formula; case; method; remark; difference of the Ru 3d binding energy from that of gaseous RuO4 (the solid's counted from the Fermi level, and the gas's from the vacuum level) [eV]; core-level Ru 3d binding-energy shift (relative to the mean line inside the electrode without the defect) [eV]
amorphous SiO2 sandwiched between Ru(0001) electrodes with 1.1 additional O atoms/nm²; "Ru atom (bonded to 1 Si at 2.50 Å and 11 Ru at 2.61 to 2.76 Å; bonded to the added Si; 2.1 Å into the electrode from the electrode's outer plane) at Si on Ru's site (in the electrode's outer plane) in a stack"; LAK ΔSCF on r2SCAN geometries; "atoms' shifts narrowly missed their lab check; one small model of the interface"; -15.36; -0.14